Simulation summary

adsorbed CF4 on unpassivated Si(100) with a p(2×2) buckled-dimer reconstruction, intact molecule, surface coverage 0.85 nm^-2
functional: r²SCAN+rVV10
shortest non-bonded adsorbate F to surface Si distance: 3.51 angstrom
largest C-F bond length change upon adsorption: 0.005 angstrom

hexafluoroacetylacetone (enol) adsorbed on bare α-quartz SiO2(0001), closed by siloxane bridges, intact molecule, surface coverage 0.70 nm^-2
functional: r²SCAN+rVV10
shortest non-bonded adsorbate F to surface Si distance: 3.24 angstrom

adsorbed CHF3 on clean CoSi2(111) with a Si–Co–Si triple layer as the outermost layer, intact molecule, surface coverage 0.91 nm^-2
functional: r²SCAN+rVV10
shortest non-bonded adsorbate F to surface Si distance: 3.54 angstrom
largest C-F bond length change upon adsorption: 0.003 angstrom
largest C-H bond length change upon adsorption: 0.001 angstrom

octafluorocyclobutane adsorbed on bare Si0.5Ge0.5(100), with buckled dimers (p(2×2)), intact molecule, surface coverage 0.82 nm^-2
functional: r²SCAN+rVV10
remark: one random arrangement of the alloy
shortest non-bonded adsorbate F to surface Si distance: 3.34 angstrom